DFT results

When a Ga atom (neighbours O at 1.84, 1.84, 1.85 and 1.85 Å; nearest metal Ga at 2.88 Å; 5.58 Å from the defect) at an O vacancy (charge +1; the missing O was bonded to 1 In, 1 Ga and 2 Zn; nearest metals Zn at 2.1 Å, Ga at 2.2 Å, In at 2.4 Å, Zn at 2.9 Å and Zn at 2.9 Å) in a-InGaZnO₄ (low density, 4.75 g/cc) is calculated with r²SCAN (remark: a learned potential made the glass; this form is never the stable one in HSE06), the site-projected s spin magnetisation (PAW sphere) is 0.004 electrons, the p spin population ρp inside the atom's PAW sphere is 0.004 electrons and the d-projected spin population within the atomic PAW sphere is 0.001 electrons.
When an In atom (neighbours O at 2.06, 2.06, 2.07, 2.08 and 2.58 Å; nearest metal Zn at 3.00 Å; 3.68 Å from the defect) at an O vacancy holding two H (charge +1; as two H on metals; the missing O was bonded to 1 In and 3 Zn; nearest metals Zn at 1.8 Å, Zn at 1.9 Å, Zn at 2.1 Å, In at 2.6 Å and Ga at 3.2 Å) in amorphous oxide with a metal composition of In:Ga:Zn = 1:1:4 is calculated with HSE06 on r2SCAN geometries (remark: a learned potential made the glass; this form is never the stable one in HSE06), the site-projected s spin magnetisation (PAW sphere) is -0.001 electrons, the p spin population ρp inside the atom's PAW sphere is 0.000 electrons and the d-projected spin population within the atomic PAW sphere is 0.001 electrons.
When a Ga atom (neighbours O at 1.82, 1.82, 1.87 and 1.88 Å; nearest metal Zn at 3.04 Å; 3.81 Å from the defect) at an O vacancy (charge +1; the missing O was bonded to 1 In, 1 Ga and 2 Zn; nearest metals In at 1.6 Å, Zn at 2.3 Å, Zn at 2.5 Å, Ga at 2.7 Å and Zn at 3.5 Å) in amorphous oxide with a metal composition of In:Ga:Zn = 1:1:2 is calculated with r²SCAN (remark: a learned potential made the glass; this form is never the stable one in HSE06), the site-projected s spin magnetisation (PAW sphere) is -0.001 electrons, the p spin population ρp inside the atom's PAW sphere is -0.002 electrons and the d-projected spin population within the atomic PAW sphere is 0.001 electrons.
When an O atom (neighbours Ga at 1.86 Å (which has 4 O), Ga at 1.91 Å (3 O), Ga at 1.92 Å (4 O); 3.04 Å from the defect) at an O vacancy (charge +1; the missing O was bonded to 1 Ga and 3 Zn; nearest metals Ga at 1.8 Å, Zn at 2.1 Å, Zn at 2.7 Å, Ga at 2.8 Å and Zn at 3.1 Å) in a-Ga-Zn-O (cation ratio Ga:Zn = 1:1) is calculated with LAK on r2SCAN geometries (remark: a learned potential made the glass; this form is never the stable one in HSE06), the site-projected s spin magnetisation (PAW sphere) is 0.007 electrons and the p spin population ρp inside the atom's PAW sphere is 0.040 electrons.
We ran r²SCAN on a Zn atom (neighbours O at 1.94, 1.95 and 1.96 Å; H at 1.75 Å; nearest metal Ga at 2.88 Å; 1.75 Å from the defect) at interstitial H (charge 0; as H on metal; nearest metals Zn at 1.7 Å, Zn at 1.7 Å, Ga at 2.8 Å, Zn at 2.8 Å and Zn at 3.1 Å) in amorphous oxide with a metal composition of In:Ga:Zn = 1:3:6 (remark: a learned potential made the glass; the structure isn't a minimum in HSE06; this form is never the stable one in HSE06) and found that its site-projected s spin magnetisation (PAW sphere) is -0.006 electrons, its p spin population ρp inside the atom's PAW sphere is 0.015 electrons and its d-projected spin population within the atomic PAW sphere is 0.044 electrons.
When an O atom (neighbours Ga at 1.85 Å (which has 3 O), Ga at 1.91 Å (5 O), Ga at 1.95 Å (5 O); 2.91 Å from the defect) at an O vacancy (charge +1; the missing O was bonded to 3 Ga; nearest metals Ga at 1.7 Å, Ga at 2.0 Å, Ga at 2.3 Å, Ga at 3.1 Å and Ga at 3.6 Å) in am-Ga₂O₃ is calculated with LAK on r2SCAN geometries (remark: a learned potential made the glass; this form is never the stable one in HSE06), the site-projected s spin magnetisation (PAW sphere) is 0.006 electrons and the p spin population ρp inside the atom's PAW sphere is 0.060 electrons.
We ran r²SCAN on a Ga atom (neighbours O at 1.86, 1.88 and 1.91 Å; nearest metal Zn at 2.81 Å; 1.92 Å from the defect) with the most spin in its sphere at an O vacancy (charge +1; the missing O was bonded to 2 Ga and 1 Zn; nearest metals Ga at 1.9 Å, Zn at 2.3 Å, Ga at 2.4 Å, Ga at 2.9 Å and Ga at 3.3 Å) in a-Ga-Zn-O (cation ratio Ga:Zn = 2:1) (remark: a learned potential made the glass; this form is never the stable one in HSE06) and found that its site-projected s spin magnetisation (PAW sphere) is 0.132 electrons, its p spin population ρp inside the atom's PAW sphere is 0.111 electrons and its d-projected spin population within the atomic PAW sphere is 0.005 electrons.
We ran HSE06 on r2SCAN geometries on an In atom (neighbours O at 2.08, 2.09, 2.18, 2.39 and 2.53 Å; nearest metal Zn at 3.24 Å; 1.98 Å from the defect) with the most spin in its sphere at an O vacancy (charge +1; the missing O was bonded to 3 In; nearest metals In at 2.0 Å, In at 2.0 Å, In at 2.2 Å, Ga at 3.5 Å and Zn at 3.7 Å) in amorphous In-Ga-Zn oxide (In:Ga:Zn = 3:1:2) (remark: a learned potential made the glass; this form is never the stable one in HSE06) and found that its site-projected s spin magnetisation (PAW sphere) is 0.069 electrons, its p spin population ρp inside the atom's PAW sphere is 0.052 electrons and its d-projected spin population within the atomic PAW sphere is 0.006 electrons.